First-principles data

## AlBAs₂ (space group R3m, rhombohedral), uniaxial [0001] strain of +3%
GW (G0W0 from PBEsol) results
calculated VBM–CBM gap: 0.68 eV

## PbAl2HfO6 (space group P4/mmm)
PBEsol results
atomic volume: 10.2 Å³ per atom

## Co₂AgAl (space group P6̄m2, hexagonal)
MACE-MPA-0 (machine-learned potential) results
lowest optical-branch frequency at the BZ center (negative for an imaginary mode): 70.12 cm⁻¹

## MgHgSe2 (space group P4/mmm), at 1.5 GPa
r²SCAN results
calculated VBM–CBM gap: 0.00 eV

## CaCl2-type CaBr2 (space group Pnnm), +1.2% biaxial strain in the (100) plane
MACE-MPA-0 (machine-learned potential) results
remark: without LO-TO splitting
highest optical phonon frequency at Γ: 193 cm⁻¹

## ScNi5 (space group P6/mmm), +2.4% biaxial strain in the (10-10) plane
PBE results
total magnetic moment per atom: 0.25 μB per atom

## CaSrHfTiO₆ (space group Pmm2, orthorhombic)
PBEsol results
E_f: -3.28 eV per atom

## NbTi₃Si₂Ge₂ (space group Pmmm, orthorhombic)
PBEsol results
cell length a: 3.606 Å
cell length b: 4.483 Å
c: 7.515 Å
crystallographic density Dx: 5.985 g cm⁻³
mean nearest-neighbour (NN) spacing: 2.596 Å
d_min(Ti–first shell): 2.572 Å

## In5GaSb6 (space group C2/m), +1.2% shear strain between [010] and [001]
PBEsol+D3 results
remark: doubtful
DOS near EF (about ±0.4 eV): 0.544 states/eV per atom

## Fe2Ni3 (space group I4/mmm)
PBE results
atomic volume: 11.2 Å³ per atom

## WMoS4, sheet, +1% biaxial strain in its plane
rev-vdW-DF2 results
E_vac − E_CBM: 4.21 eV

## Zr₂GeSiS₂ (space group P4̄m2, tetragonal), -0.8% biaxial strain parallel to (001)
PET-OMat-S (machine-learned potential) results
atomic volume: 17.3 Å³ per atom

## Sc3AlN4 (space group Imm2)
PBEsol results
E_f: -1.75 eV per atom

## GdMoRe₃Si₂ (space group Pnnm, orthorhombic)
PBE+U results
total magnetic moment per atom: 1.01 μB per atom

## Li₆NBr₃ (space group I4/m, tetragonal), uniaxial [100] strain of -3%
PW91 results
calculated smallest valence-to-conduction band gap at the same k-point: 2.356 eV

## ZrGeSi₄N₈ (space group Pm, monoclinic), uniaxial [001] strain of +2%
PBE results
calculated VBM–CBM gap: 2.37 eV

## ZnSnN2 (space group P3m1)
B3LYP results
remark: doubtful: the k-mesh, or the interpolation on it, may be too coarse
calculated VBM–CBM gap: 0.34 eV

## Hf₃Nb₂C₅ (space group R3̄m, rhombohedral), at a pressure of 2.5 GPa
PBEsol results
DOS near EF (about ±0.2 eV): 0.289 states/eV per atom

## NaLiV₂Se₄ (space group P2/m, monoclinic)
PBEsol results
E_f: -0.86 eV per atom

## TeMoO₆ (space group P6/mmm, hexagonal)
PET-OMAD-S (machine-learned potential) results
atomic volume: 15.2 Å³ per atom

## CsScHf₂O₆ (space group P4/mmm, tetragonal)
PBE results
remark: without LO-TO splitting
highest optical phonon frequency at Γ: 838 cm⁻¹

## InBPAs (space group P3m1, trigonal)
PBE results
atomic volume: 19.7 Å³ per atom

## orthorhombic magnesium silicon nitride (space group Pna2₁, orthorhombic)
PBEsol results
atomic volume: 10.7 Å³ per atom

## BaCaTi₂O₆ (space group P4mm, tetragonal)
r2SCAN+rVV10 results
C33: 132.1 GPa
C44: 16.06 GPa
Poisson's ratio νH in the Hill approximation: 0.346
longitudinal sound velocity vl (polycrystalline): 6.203 km s⁻¹
transverse sound velocity vt of the polycrystalline aggregate: 3.013 km s⁻¹
Debye characteristic temperature from elastic data: 438.1 K

## InNbO4 (space group Cmmm), +2% biaxial strain in the (001) plane
CHGNet 0.3.0 (machine-learned potential) results
energy relative to the unstrained structure: 7.375 meV per atom
average in-plane normal stress (+ tensile, − compressive): 4.394 GPa

## TaNbCN (space group R3m, rhombohedral)
PBEsol results
cell length a: 3.123 Å
c: 15.36 Å
crystallographic density Dx: 11.51 g cm⁻³
mean nearest-neighbour (NN) spacing: 2.178 Å

## ilmenite-type MnNiO₃, uniaxial [11̄00] strain of +4.5%
HSE06 results
remark: not the ground state
total magnetic moment per atom: 1.00 μB per atom
observed: unstrained MnNiO3 (ilmenite, R-3): saturation moment per atom 0.14 μB (approximate, per formula unit)

## Mg2PtPb (space group P63/mmc), at 2 GPa
PBEsol results
atomic volume: 19.9 Å³ per atom

## Bi3Sb (space group Cm)
AM05 results
atomic volume: 34.2 Å³ per atom

## SnC2O6 (space group C222)
PBEsol results
atomic volume: 12.0 Å³ per atom

## InGa₂Al₅N₈ (space group P4̄2m, tetragonal), -1.5% biaxial strain parallel to (001)
PET-OMat-S (machine-learned potential) results
atomic volume: 11.3 Å³ per atom

## Ge3Si3N8 (space group P31c), +1% biaxial strain in the (0001) plane
PBEsol results
CBM effective mass: 0.36 m_0